DFT results

theta-Al2O3 (space group C2/m), +1.6% uniaxial strain along [100] by r2SCAN → distance from aluminum to the furthest atom in its first coordination sphere 1.995 Å, average Poisson strain -0.435 %
Cd3Mg2S5 (space group R3m) by r2SCAN → lowest optical-branch frequency at the BZ center (negative for an imaginary mode) 31.45 cm-1